{"compound": "monoclinic hafnium oxide", "space_group": "P2₁/c", "system": "Al_Hf–v_O pair, charge +1, on the O site with 3 Hf at 2.04 to 2.14 Å, atom: O with 1 Al at 1.91 Å and 2 Hf at 2.04 to 2.07 Å, 1.9 Å from the defect", "method": "r2SCAN", "Bader charge of O (ground state) [e]": -1.40, "change in the Bader charge of O (from the perfect crystal) [e]": -0.11}